Calculated properties

At the LDA level, HfTaNb2N4 (P2/m) shows a density of states within about 0.2 eV of the Fermi level of 0.375 states/eV per atom.
At the PBE+D3(BJ) level, Pt3SSe5 (P3m1, #156) (+1.5% biaxial strain in the (0001) plane) shows a lattice constant a of 3.797 Å, a lattice constant c of 14.02 Å, a density of 9.603 g/cm³, a mean distance to the nearest neighbour of 2.515 Å, a shortest distance from Pt to its first shell of neighbours of 2.465 Å and a longest distance from Pt to its first shell of neighbours of 2.532 Å.
According to LDA, ZrGeO4 (Pmn21, #31) (+3% biaxial strain in the (100) plane) has a hole mass (harmonic mean over directions) of 1.984 m_e.
According to PBEsol, ZrWN2 (P4/mmm, #123) (at 3 GPa) has a density of states within about 0.2 eV of the Fermi level of 0.496 states/eV per atom and a mean Fermi velocity of 6.324 10⁵ m/s.
According to LDA, Co2PI (R-3m) (on the lattice of Fe2PI) has a calculated band gap of 0.0 eV.
According to r2SCAN, BaPbSn2O6 (P4/mmm, #123) (-3% uniaxial strain along [110]) (remark: doubtful) has a hole mass (harmonic mean over directions) of 1.422 m_e.
According to MACE-MPA-0 (machine-learned potential), WMo5 (C2/m, #12) (+1% biaxial strain in the (100) plane) has a volume of 16 Å³ per atom.
According to PBE+D3(BJ), TaPtSe4 (P2/m, #10) has a density of states within about 0.2 eV of the Fermi level of 0.551 states/eV per atom.